## MoWNbTa (1 1 0) surface (space group P4mm, no. 99), 11.3 Å slab
r2SCAN+SOC results
remark: doubtful: it includes the strain energy of another functional's geometry
surface formation energy: 2.90 J/m²

## Zr7As4 (space group P-1)
DFT-PBEsol results
average DOS within approximately ±0.4 eV of the Fermi level: 0.704 states/eV per atom

## In$_5$Y$_4$Sr (space group P4/mmm, no. 123)
DFT-PBEsol results
volume: 26.6 A^3/atom

## GaCa$_3$O (space group Pm$\bar{3}$m, no. 221), point defect $\mathrm{Cd_{Ga}}$, 1 of 8 replaced
hybrid DFT (HSE06) results
average DOS within approximately ±0.4 eV of the Fermi level: 0.414 states/eV per atom

## GaLiSi$_2$O$_6$ clinopyroxene (0 0 1) surface (space group C2/c, no. 15), 7.4 Å slab
HISS results
ionization potential: 8.03 eV

## Cd$_3$MgTe$_4$ (space group Pmm2, no. 25), point defect $\mathrm{Hg_{Cd}}$ (site 1 of 2), 1 of 12 replaced
DFT (LDA) results
remark: doubtful: it includes the strain energy of another functional's geometry
substitution energy E$_{sub}$: 0.50 eV

## HfAu2In (space group Fm-3m), Pb substituting for In, 1 in 8
PET-OMat-S (machine-learned potential) results
substitution energy E$_{sub}$: 1.08 eV

## Cd$_2$Mg$_2$S$_3$Te (space group Cmmm, no. 65), neutral point defect $\mathrm{Cd_{Mg}}$, 32-atom supercell, elemental reference states
DFT (r2SCAN) results
defect formation enthalpy ΔH$_f$: 1.59 eV

## Sc2SiGe (space group Pm)
DFT (r2SCAN) results
volume: 18.6 A^3/atom

## Zr$_4$C$_2$SbS (11$\bar{2}$0) surface (space group P$\bar{6}$m2, no. 187), 8.5 Å slab
vdW-DF2 results
workfunction: 3.49 eV

## BiSb$_3$Se$_4$Te$_2$ (space group P1, no. 1)
DD-RSH-CAM results
computed maximum bandgap in the neighbourhood of the Fermi energy: 0.791 eV
computed E$_{LUMO}$ − E$_{HOMO}$: 0.791 eV

## Al$_2$Np (space group Fd$\bar{3}$m, no. 227)
DFT (LDA) results
average DOS within approximately ±0.4 eV of the Fermi level: 1.911 states/eV per atom
spin polarization near the Fermi level: 62.58 %
largest on-site spin moment: 3.532 μ_B
experiment: ordered moment = 1.6 μB (MgCu2 type, for Np)

## NiNbGe (0 0 1) surface (space group I4/mmm, no. 139), 19.3 Å slab
DFT (r2SCAN) results
surface formation energy: 2.00 J/m²

## SnGe$_{13}$ (space group P1, no. 1), neutral point defect $\mathrm{Ge_{i}}$, 28-atom supercell
DFT-PBEsol results
remark: doubtful: this method may have relaxed the cell to another structure than the given one
average DOS within approximately ±0.4 eV of the Fermi level: 0.294 states/eV per atom

## MoNb$_2$Ta$_5$C$_8$ (space group C2/m, no. 12), point defect $\mathrm{W_{Nb}}$, 1 of 4 replaced
GAM results
average DOS within approximately ±0.4 eV of the Fermi level: 0.346 states/eV per atom

## SrGa5 (space group P6/mmm), (11-20) surface, 4.6 Å film
DFT-PBEsol results
surface formation energy: 0.69 J/m²